[r2SCAN+rVV10] tetragonal (P42/nmc) Hf0.5Zr0.5O2 with Al on 6.25% of the cation sites and P on 6.25% of the cation sites, stress-free, one quasi-random Hf14Zr14Al2P2O64 cell (remark: the tetragonal cell is distorted, and is tetragonal only on average): density = 7.709 g cm⁻³, effective frequency of the polar lattice vibrations = 267 cm^-1
[DFT-PBEsol] tungsten (space group Im-3m), randomly distributed Zr_W substitutional defects, 3.0 per 100 lattice sites: density = 19.2 g cm⁻³, (V − V_perfect)/V_perfect at equal number of lattice sites (uncertainty ≥ 0.5 pp) = 0.7 %
[r2SCAN+rVV10] polar orthorhombic (Pca21) HfO2 with La on 12.5% of the cation sites and compensating vacancies on 3.12% of the O sites, with the dopants filling adjacent cation planes in turn, normal to the polar phase's a axis, stress-free, Hf28La4O62 cell: density = 9.842 g cm⁻³, effective frequency of the polar lattice vibrations = 280 cm^-1
[r2SCAN+rVV10] wurtzite ZnS with Cd on 41.7% of the cation sites, stress-free, one quasi-random Zn28Cd20S48 cell: density = 4.507 g cm⁻³, effective polar phonon frequency normal to the c axis = 257 cm^-1, effective polar phonon frequency for E ∥ c = 254 cm^-1
[r2SCAN+rVV10] polar orthorhombic (Pca21) HfO2 with La on 12.5% of the cation sites and F on 6.25% of the anion sites, stress-free, one quasi-random Hf28La4O60F4 cell: density = 9.818 g cm⁻³, effective frequency of the polar lattice vibrations = 286 cm^-1
[r2SCAN+rVV10] (Be, Ti)-codoped w-AlN with Be on 4.17% and Ti on 4.17% of cation sites, stress-free, one quasi-random Al44Be2Ti2N48 cell: density = 3.301 g cm⁻³, effective polar phonon frequency normal to the c axis = 663 cm^-1, effective polar phonon frequency for E ∥ c = 603 cm^-1
[DFT-PBEsol] AlIr (space group Pm-3m), nitrogen atoms inserted at random interstitial positions, 11.8 per 100 lattice sites, begun on the site that a DFT search chose (remark: the interstitials may not be on their most stable site; many interstitials left their starting site; not fully relaxed): density = 12.7 g cm⁻³, (V − V_perfect)/V_perfect at equal number of lattice sites (uncertainty ≥ 0.5 pp) = 8.5 %